r²SCAN+rVV10 run on one molybdenum atom adsorbed on a 1T-phase SnS2 monolayer finished: height above the clean surface's outermost atom (at the easiest hop's saddle) = 0.01 Å, magnitude of its Hirshfeld spin moment (at the easiest hop's saddle) = 1.77 μB